DFT results

With PBE, we obtain for BaPb3Ti4O12 in I4mm a PbTiO3–BaTiO3 mixing energy (P4mm endmembers as reference) of -0.022 meV per atom. Calculations on BaPbTi2O6 in I4mm with PBEsol yield a PbTiO3–BaTiO3 mixing energy (P4mm endmembers as reference) of 1.811 meV per atom.